Calculated properties

With ωB97M(2) with measured sublimation enthalpies, we obtain for the reaction Ir(hfac)(CO)2(g) + 7 H2O(g) → Ir(s) + CF3CHO(g) + 5 CO2(g) + 11/2 H2(g) + 3 HF(g) (hfac: hexafluoroacetylacetonate) (remark: the same calculation in ωB97M-V missed its lab check) a reaction enthalpy ΔH at T = 298 K of 0.73 eV.

Calculations on the reaction Pt(CH3)3Cp(g) + 8 HCOOH(g) → Pt(s) + 16 CO(g) + 15 H2(g) with ωB97M(2) with measured sublimation enthalpies (remark: the same calculation in ωB97M-V missed its lab check) yield a reaction enthalpy ΔH at T = 298 K of 11.12 eV.

Calculations on the reaction ScCl3(g) + 7 SiHCl3(g) → ScSi(s) + 6 SiCl4(g) + 7/2 H2(g) with CCSD(T) with measured sublimation enthalpies and rev-vdW-DF2's formation energy of the solid yield a reaction enthalpy ΔH at T = 298 K of 0.20 eV.

Calculations on the reaction NiCp(NO)(g) → Ni(s) + 5/2 C2H2(g) + NO(g) with ωB97M(2) with measured sublimation enthalpies (remark: the same calculation in ωB97M-V missed its lab check) yield a reaction enthalpy ΔH at T = 298 K of 5.94 eV.

With CCSD(T) with measured sublimation enthalpies and rev-vdW-DF2's formation energy of the solid, we obtain for the reaction MoH2Cp2(g) + 4 SiCl4(g) + 4 H2(g) → MoSi2(s) + 2 cyclo[CH(SiCl3)CHCHCHCH](g) + 10 HCl(g) a reaction enthalpy ΔH at T = 298 K of 5.28 eV.

Calculations on the reaction Ni(EtCp)2(g) + 2/3 Si3H8(g) → NiSi2(s) + 2 cyclo[C(CHCH3)CHCHCHCH](g) + 11/3 H2(g) with ωB97M-V with measured sublimation enthalpies and rev-vdW-DF2's formation energy of the solid (remark: this method missed its lab check) yield a reaction enthalpy ΔH at T = 298 K of 0.00 eV.

With CCSD(T) with measured sublimation enthalpies, we obtain for the reaction WOCl4(g) + 8/17 (CH3)3CNH2(g) → W(s) + 5/17 CH3CCH(g) + CO(g) + 4/17 N2(g) + 4 HCl(g) a reaction enthalpy ΔH at T = 298 K of 3.11 eV.

Calculations on the reaction Ru(C6H6)(chd)(g) + 8 O3(g) → Ru(s) + 12 CO2(g) + 7 H2(g) (chd: 1,3-cyclohexadiene) with ωB97M(2) with measured sublimation enthalpies (remark: the same calculation in ωB97M-V missed its lab check) yield a reaction enthalpy ΔH at T = 298 K of -65.11 eV.

Calculations on the reaction CoCp(CO)2(g) + 4 SiH3Cl(g) → CoSi2(s) + CpH(g) + 2 SiCl2(g) + 2 CO(g) + 11/2 H2(g) with ωB97M-V with measured sublimation enthalpies and rev-vdW-DF2's formation energy of the solid (remark: this method missed its lab check) yield a reaction enthalpy ΔH at T = 298 K of 0.93 eV.

Calculations on the reaction 1/2 [RhCl(CO)2]2(g) + 1/6 SiH4(g) → Rh(s) + 1/6 SiCl2(g) + 2 CO(g) + 2/3 HCl(g) with ωB97M(2) with measured sublimation enthalpies (remark: the same calculation in ωB97M-V missed its lab check) yield a reaction enthalpy ΔH at T = 298 K of 1.15 eV.

Calculations on the reaction Ru(EtCp)2(g) + AlH3(N(CH3)3)(g) → RuAl(s) + 3/2 CH3CCH(g) + 23/4 C2H4(g) + HCN(g) with ωB97M(2) with measured sublimation enthalpies and rev-vdW-DF2's formation energy of the solid (remark: the same calculation in ωB97M-V missed its lab check) yield a reaction enthalpy ΔH at T = 298 K of 6.17 eV.

With ωB97M-V with measured sublimation enthalpies and rev-vdW-DF2's formation energy of the solid, we obtain for the reaction Ni(EtCp)2(g) + 1/2 [Al(N(CH3)2)3]2(g) → NiAl(s) + 2 cyclo[C(CHCH3)CHCHCHCH](g) + 3/2 HN(CH3)2(g) + 3/2 CH3NCH2(g) + H2(g) (remark: this method missed its lab check) a reaction enthalpy ΔH at T = 298 K of 3.95 eV.

Calculations on the reaction 1/2 [Cu(iPr-amd)]2(g) + 2 Al(CH3)3(g) → CuAl(s) + Al(iPr-amd)(CH3)2(g) + 1/2 CH2CCH2(g) + 5/2 CH4(g) (iPr-amd: N,N'-diisopropylacetamidinate) with ωB97M-V with measured sublimation enthalpies and rev-vdW-DF2's formation energy of the solid (remark: this method missed its lab check) yield a reaction enthalpy ΔH at T = 298 K of -2.54 eV.

Calculations on the overall reaction 5 TiCl4(g) + 16 SiH2Cl2(g) ⟶ Ti5Si3(s) + 13 SiCl4(g) + 16 H2(g) with CCSD(T) with measured sublimation enthalpies and rev-vdW-DF2's formation energy of the solid yield a reaction enthalpy ΔH at T = 298 K of -1.69 eV.

Calculations on the reaction Ni(tmeda)Cl2(g) + 5 SiH2Cl2(g) → NiSi(s) + tmeda(g) + 4 SiHCl3(g) + 3 H2(g) (tmeda: tetramethylethylenediamine) with ωB97M-V with measured sublimation enthalpies and rev-vdW-DF2's formation energy of the solid (remark: this method missed its lab check) yield a reaction enthalpy ΔH at T = 298 K of -1.78 eV.

Calculations on the reaction Co(EtCp)2(g) + AlH(CH3)2(g) → CoAl(s) + 2 cyclo[C(CHCH3)CHCHCHCH](g) + 1/2 H2(g) + 2 CH4(g) with ωB97M-V with measured sublimation enthalpies and rev-vdW-DF2's formation energy of the solid (remark: this method missed its lab check) yield a reaction enthalpy ΔH at T = 298 K of -1.10 eV.